DFT results

When the Li(Mg) defect in ordered Mg0.5Hg0.5S (No. 156) is calculated with DD-RSH-CAM, the E(3+/-) - E_VBM is 0.73 eV and the E_CBM - E(3+/-) is 1.57 eV. We ran HSE06 on the (11-3) surface of La2ZnIrO6 (P21/c) (ending in O over 3 O, from the bulk band edges) and found that its VBM depth below vacuum is 5.21 eV. We ran r2SCAN with HSE06 band edges on F on O's site in Sc2WO6 (P42/mnm) (site 4f at 0.29 0.29 0) (remark: further charges may be stable) and found that its emission linewidth at 300 K for hole capture by the 0 charge state is 0.67 eV. When the (11-20) surface of Ce(HCO2)3 (R3m) (ending in O over H, C and O) is calculated with r2SCAN+U, the surface relaxation Δz of the outer O atoms (relative to the slab center, outward positive) is -0.81 Å. We ran r2SCAN+rVV10 on the neutral Va(Si) defect in Ag2HgSiSe4 (No. 121) (at the Si-rich extreme) (remark: ends as another defect, in which one Se atom has moved into the empty site) and found that its ΔM_net is 0.0 μ_B. We ran r²SCAN on electron self-trapping in AgCd2GaS4 (No. 121) (remark: no self-trapped carrier was found) and found that its energy gain upon self-trapping is 0.00 eV. We ran r2SCAN with HSE06 band edges on RbBS3 (No. 14) (remark: only lower bounds) and found that its p-type pinning energy E_pin(p) − E_VBM is -0.28 eV. When a random solid solution of Cd0.367Mg0.633CN2 (No. 166) is calculated with r²SCAN, the E_mix is 8.0 meV atom⁻¹, the regular-solution coefficient of the mixing energy is 0.138 eV per shared site, the mass per unit volume is 3.43 g cm⁻³ and the (V − V_Vegard)/V_Vegard is 0.1 %. When Ni8Pd (301) (No. 139) (Ni8Pd-terminated, with Ni8Pd beneath) is calculated with r²SCAN, the surface relaxation Δz of the outer Ni atoms (relative to the slab center, outward positive) is -0.03 Å and the surface relaxation Δz of the outer Pd atoms (relative to the slab center, outward positive) is 0.10 Å. We ran r²SCAN on the (112) surface of NiPt (I41/amd) (ending in NiPt over NiPt) and found that its local moment on the platinum atoms nearest the surface is 0.36 μ_B and its local moment on the nickel atoms nearest the surface is 1.05 μ_B. When the (10-14) surface of B6C (R-3m) (ending in B over 2 B) is calculated with r²SCAN, the surface relaxation Δz of the outer B atoms (relative to the slab center, outward positive) is -0.50 Å. We ran r2SCAN with HSE06 band edges on the Va(Si) defect in Ag2BeSiSe4 (No. 82) and found that its no. of unpaired electrons for defect charge +2 is 0.00, its no. of unpaired electrons for defect charge +1 is 1, its no. of unpaired electrons for defect charge 0 is 0.00, its no. of unpaired electrons for defect charge -1 is 1, its no. of unpaired electrons for defect charge -2 is 0.00 and its no. of unpaired electrons for defect charge -3 is 1.